wurtzite AlN (P63mc), S_N–Ti_Al complex, charge +1, spin 1/2, about Cs symmetry, nucleus: Al with 4 N at 1.86 to 1.91 Å, 3.26 Å from the atom with the most spin, mean of 2 alike by PBEsol on HSE06 geometries (remark: the isotropic part lacks core polarization) -> isotropic ²⁷Al HFCC 5.97 MHz, ²⁷Al anisotropic hyperfine constant b (A∥ = a + 2b) 0.78 MHz